At the DFT (r2SCAN) level, MoReS$_{3}$Se (P2/m, No. 10) (remark: doubtful: it includes the strain energy of another functional's geometry) shows a formation enthalpy of -0.64 eV per atom.
At the PBEsol+D3(BJ) level, a N-for-O substitution (N$_\text{O}$) in TeOF$_{2}$ (Pca2$_{1}$, No. 29) (12.5% N) shows a computed largest E$_{g}$ near the Fermi energy of 2.090 eV and a computed energy gap between occupied and unoccupied states of 0.490 eV.
According to DFT (r2SCAN), a N-for-O substitution (N$_\text{O}$) in Pb$_{2}$OClI (C2/m, No. 12) (1 in 6) has a unit-cell parameter a of 6.306 Å, a b lattice parameter of 13.55 Å, a c-axis length of 6.584 Å, a doped-site bond distance d$_{avg}$, averaged over the 4 nearest neighbours of 2.413 Å and a lattice volume change on a per-atom basis of 0.434 %.
According to r2SCAN+rVV10, a nanosheet of FeCoTe₄ (P2/m) (1 layer) has a total magnetic moment per atom of 0.35 μB/atom.
According to MS0, a Ga-for-Zn substitution (Ga$_\text{Zn}$) in Mg$_{2}$ZnAs$_{2}$ (P3m1, No. 156) (1 in 6) has a computed largest E$_{g}$ near the Fermi energy of 0.321 eV and a computed energy gap between occupied and unoccupied states of 0.000 eV.
According to hybrid DFT (HSE06), Ba substituting for K in KYRuH6 (F-43m) (1 in 8) (remark: doubtful) has a total spin moment per cell of 0.249 Bohr magnetons and a maximum site-projected spin moment of 0.015 Bohr magnetons.
According to hybrid DFT (HSE06), the (0001) surface of MnIr2Al4 (R-3m) (13.4 Å film) has a workfunction of 3.92 eV.
According to DFT (PBEsol), a neutral vacancy on the Mg sublattice (V$_\text{Mg}$) (site 3 of 3) in Mg$_{3}$ZnO$_{4}$ (C2/m, No. 12) (32-atom cell) has a total spin moment per cell of 1.975 Bohr magnetons and a maximum site-projected spin moment of 0.256 Bohr magnetons.
According to optB86b-vdW, the Ti$_{2}$Ni$_{3}$Cu (11-20) surface (P-3m1, No. 164) (4.1 Å film) has a workfunction of 4.40 eV.
According to DFT (r2SCAN), a neutral vacancy on the Ir sublattice (V$_\text{Ir}$) in Ru$_{2}$IrSi$_{3}$ (P4/mmm, No. 123) (24-atom cell) has a mean outward NN displacement Δr around the defect of -0.095 Å and a largest host-atom relaxation distance of 0.098 Å.
At the rVV10 level, a Sc-for-Mo substitution (Sc$_\text{Mo}$) (site 2 of 3) in TaMo$_{3}$Se$_{6}$Te$_{2}$ (P3m1, No. 156) (1 in 9) shows a near-Fermi-level density of states (DOS, window half-width ≈ 0.4 eV) of 0.417 states/eV per atom, a near-E$_{F}$ spin polarization of -0.56 % and a maximum site-projected spin moment of 0.158 Bohr magnetons.
According to DFT (PBEsol), a Sb-for-S substitution (Sb$_\text{S}$) in CsSnTe$_{2}$S (P-1, No. 2) (1 in 6) has a computed largest E$_{g}$ near the Fermi energy of 0.220 eV and a computed energy gap between occupied and unoccupied states of 0.000 eV.
At the LAK level, a neutral vacancy on the As sublattice (V$_\text{As}$) in Pt$_{5}$TlAs (P4/mmm, No. 123) (28-atom cell) shows a near-Fermi-level density of states (DOS, window half-width ≈ 0.4 eV) of 0.550 states/eV per atom.
According to DFT (PBEsol), NbV$_{2}$W$_{9}$ (Immm, No. 71) has a K$_{0}$ of 291 GPa.
At the HISS level, the RuCoNi$_{2}$ (11-20) surface (P-6m2, No. 187) (6.4 Å film) shows a computed band gap of 0.00 eV.
According to BLYP, the Li$_{6}$AsSb (11-20) surface (P-6m2, No. 187) (6.7 Å film) has an ionization potential (IP) of 3.58 eV.
At the r2SCAN+D3(BJ) level, the (11-20) surface of FrRuF6 (R-3m) (8.1 Å film) shows a maximum site-projected spin moment of 1.826 Bohr magnetons.
At the DFT (PBEsol) level, a Ge-for-Si substitution (Ge$_\text{Si}$) in CaSiN$_{2}$ (I-42d, No. 122) (1 in 16) shows a computed largest E$_{g}$ near the Fermi energy of 3.955 eV and a computed energy gap between occupied and unoccupied states of 3.955 eV. Measurements on undoped CaSiN2 (orthorhombic, Pbca) find an optical gap of 4.16 eV (powder, diffuse reflection spectrum).
At the DFT (PBEsol) level, a neutral vacancy on the Sc sublattice (V$_\text{Sc}$) in ScCr$_{2}$AlO$_{6}$ (R3, No. 146) (40-atom cell, from the pure elements) shows a formation energy E$_{f}$ of 7.22 eV.
At the DSH level, an Al-for-Be substitution (Al$_\text{Be}$) in NaBeP (P-6m2, No. 187) (12.5% Al) shows a computed energy gap between occupied and unoccupied states of 0.000 eV.
According to DFT (PBEsol), the (010) surface of ScZr2Bi (Cmcm) (10.4 Å film) has a computed band gap of 0.00 eV.
At the DFT (LDA) level, the Pd$_{2}$AgSn (110) surface (Fm-3m, No. 225) (6.8 Å film) shows a computed band gap of 0.00 eV.
According to DFT (r2SCAN), a neutral Rh vacancy in TiRh2Al8 (Immm) (33-atom cell, from the pure elements) has a formation energy E$_{f}$ of 3.75 eV.
At the r2SCAN+rVV10 level, the LiMgPdSn (110) surface (F-43m, No. 216) (9.1 Å film) (remark: doubtful: it includes the strain energy of another functional's geometry) shows a γ$_{surf}$ of 1.03 J/m^2.